Within transition-state theory on optB88-vdW//r²SCAN+rVV10, tetrakis(dimethylamido)hafnium adsorbed on a full inhibitor layer of (dimethylamino)trimethylsilane (bound by SiMe3(NMe2) + H* → SiC3H9* + C2H7N; 0.7 per nm²) on SiOCH, modeled as methylated amorphous SiO2 with 2.8 Si-CH3 and 1.4 OH per nm² (1.45 nm² supercell) (remark: not checked against measurements; one patch of a glass that a learned potential made; the slab may have a lower form; with estimated vibrations) is found to have an Arrhenius activation energy E_a,des for desorption of the intact molecule, T = 250 °C of 1.05 eV, a base-10 logarithm of the rate constant for desorption of the intact molecule in s⁻¹ at 150 °C of 6.6, a base-10 logarithm of the rate constant for desorption of the intact molecule in s⁻¹ at 250 °C of 9.0 and a base-10 logarithm of the rate constant for desorption of the intact molecule in s⁻¹ at 350 °C of 10.6.